DFT results

PBEsol ΔSCF on r2SCAN+rVV10 geometries predicts that a surface Ta atom (bonded to H and 10 Ta; level with the adsorbate-free surface's top heavy atom; one of 4 alike) beside reacted PH3 (split into P (on Ta) and 3 × H (on Ta)) on bare Ta(110) (coverage 0.81 per nm²) (remark: its lab check passed, but had no case like this; other products may be lower) has a core-level Ta 4f7/2 binding energy (from the Fermi level, calibrated to one measured line) of 21.86 eV and a core-level Ta 4f7/2 binding-energy shift (relative to the substrate's own line) of 0.29 eV.

PBEsol ΔSCF on r2SCAN+rVV10 geometries gives a Ta atom (bonded to 5 Cl, and to O of the surface) of intact adsorbed TaCl5 on bare, unpassivated (-111) surface of the monoclinic polymorph of HfO2 (adsorbed at a surface density of 0.76 × 10¹⁴ per cm²) (remark: its lab check passed, but had no case like this; its calibration, in a metal, may not carry over; less sure for a transition metal in a compound) a core-level Ta 4f7/2 binding energy (from the vacuum level of the adsorbate-free surface, calibrated to one measured line) of 31.45 eV.

PBEsol ΔSCF on r2SCAN+rVV10 geometries predicts that a Ta atom (bonded to 5 F, and to 3 O of the surface) of intact adsorbed TaF5 on bare, unpassivated (0001) surface of the α polymorph of Al2O3 (adsorbed at a surface density of 0.73 × 10¹⁴ per cm²) (remark: its lab check passed, but had no case like this; its calibration, in a metal, may not carry over; less sure, as electrons probably drifted into a level that the hole pulls down; less sure for a transition metal in a compound) has a core-level Ta 4f7/2 binding energy (from the vacuum level of the adsorbate-free surface, calibrated to one measured line) of 32.66 eV.

r2SCAN ΔSCF on r2SCAN+rVV10 geometries predicts that a Ta atom (in C8H24N4Ta; bonded to 4 N, and to O of the surface) of the adsorbed product of the step O-H* + Ta(NMe2)5 → O-Ta(NMe2)4* + HNMe2 on hydroxylated bixbyite In2O3(111) surface with 3.4 bridging OH groups per nm² (adsorbed at a surface density of 0.56 × 10¹⁴ per cm²) (remark: its lab check passed, but had no case like this; its calibration, in a metal, may not carry over; the product may have lower forms; less sure for a transition metal in a compound) has a core-level Ta 4f7/2 binding energy (from the vacuum level of the adsorbate-free surface, calibrated to one measured line) of 29.37 eV.

PBEsol ΔSCF on r2SCAN+rVV10 geometries predicts that a Ta atom (in C12H29N3Ta; bonded to 3 N, and to 2 O of the surface) of the adsorbed product of the step O-H* + Ta(NtBu)(NEt2)3 → O-Ta(NtBu)(NEt2)2* + HNEt2 on hydroxylated hexagonal La2O3(0001), with 10.0 OH per nm² (coverage 0.83 per nm²) (remark: its lab check passed, but had no case like this; one of several forms of this termination; the surface is metastable, as it has a lower form; its calibration, in a metal, may not carry over; the product may have lower forms; a little less sure, as it converged slowly; less sure for a transition metal in a compound) has a core-level Ta 4f7/2 binding energy (from the vacuum level of the adsorbate-free surface, calibrated to one measured line) of 27.31 eV.

PBEsol ΔSCF on r2SCAN+rVV10 geometries gives a surface Ta atom (bonded to 3 N, and to 2 Cl of the adsorbate; level with the adsorbate-free surface's top heavy atom) beside reacted MoO2Cl2 (split into ClMo (on Ta), 2 × O (on Ta) and Cl (on Ta)) on bare θ-TaN(0001), ending in Ta (coverage 1.12 per nm²) (remark: its lab check passed, but had no case like this; the surface is metastable, as it has a lower form; its calibration, in a metal, may not carry over; other products may be lower) a core-level Ta 4f7/2 binding energy (from the Fermi level, calibrated to one measured line) of 23.01 eV.